Calculated properties

Task: estimate the rev-vdW-DF2 result for the step Al(CH$_3$CH(CH$_2$)CH$_3$)2(EtCp)* ⟶ Al(CH$_3$CH(CH$_2$)CH$_3$)2* + (EtCp)* over Al-terminated RuAl(100) (remark: this method missed its lab check; an adsorbate's ring lies on the surface, and has nearly left its metal; no saddle, and the path may rise further; the top lies below the separated reactants or products).
Answer: barrier along the proposed path, relative to the adsorbed reactant 0.05 eV